DFT results

formula  functional  remark  result  experiment
L12 ScRh₃(110) on top of cubic zinc sulfide (110)  r²SCAN+rVV10 with HSE06 band edges  this method failed a lab check: a barrier's change between two metals on one substrate  Schottky barrier Φn 1.46 eV; Schottky barrier Φp 1.94 eV  -
nickel(001)/K2NiF4-structured strontium orthotitanate (001) stack  r²SCAN+rVV10 with HSE06 band edges  -  Schottky barrier Φn 0.845 eV  -
hexagonal ruthenium(10-11) on top of orthorhombic AlGaN₂(100) [wurtzite (11-20)]  r²SCAN+rVV10 with HSE06 band edges  this method failed a lab check: a barrier's change between two metals on one substrate  Schottky barrier Φn 2.02 eV; Schottky barrier Φp 2.36 eV  -
rutile iridium oxide (100) on top of cubic rubidium chloride (100), lattice match 2  r²SCAN+rVV10 with HSE06 band edges  this method failed a lab check: a barrier's change between two metals on one substrate  Schottky barrier Φn 2.60 eV; Schottky barrier Φp 3.69 eV  -
aluminum/cadmium selenide (0001) metal-semiconductor junction  r²SCAN with HSE06 band edges  this method failed a lab check: a barrier's change between two contacts on one III–V crystal; this method failed a lab check: a barrier's change between two nitrides or other such compounds on Si or Ge  Schottky barrier Φn -0.377 eV; Schottky barrier Φp 1.79 eV  Al on CdSe: Schottky barrier for electrons = 0.36 eV (n-type)
cubic TaIr₃(100) on top of chalcopyrite copper aluminum ditelluride (001)  r²SCAN+rVV10 with HSE06 band edges  this method failed a lab check: a barrier's change between two metals on one substrate  Schottky barrier Φn 1.75 eV; Schottky barrier Φp 0.360 eV  -
β-MoTe₂(001) on top of cubic sodium chloride (110)  r²SCAN+rVV10 with HSE06 band edges  this method failed a lab check: a barrier's change between two metals on one substrate  Schottky barrier Φn 3.72 eV; Schottky barrier Φp 2.97 eV  -
nickel antimonide/beryllium telluride (001) metal-semiconductor junction  r²SCAN with HSE06 band edges  this method failed a lab check: a barrier's change between two contacts on one III–V crystal; this method failed a lab check: a barrier's change between two nitrides or other such compounds on Si or Ge  Schottky barrier Φn 1.80 eV; Schottky barrier Φp 0.606 eV  -
P63/mcm Hf5Ge3(10-10) on R3m MoS2(0001)  r²SCAN+rVV10 with HSE06 band edges  this method failed a lab check: a barrier's change between two metals on one substrate  Schottky barrier Φn 0.569 eV; Schottky barrier Φp 0.842 eV  -
Fm-3m Pt(111) on P3121 Te(10-10)  r²SCAN+rVV10 with HSE06 band edges  this method failed a lab check: a barrier's change between two metals on one substrate  Schottky barrier Φn 0.341 eV; Schottky barrier Φp 0.0704 eV  -
cubic tantalum nitride (100) on top of cubic potassium chloride (100)  r²SCAN+rVV10 with HSE06 band edges  this method failed a lab check: a barrier's change between two metals on one substrate  Schottky barrier Φn 0.888 eV; Schottky barrier Φp 5.71 eV  -
Fm-3m Au(100) on Fm-3m MgS(100)  r²SCAN+rVV10 with HSE06 band edges  this method failed a lab check: a barrier's change between two metals on one substrate  Schottky barrier Φn 2.00 eV; Schottky barrier Φp 1.83 eV  -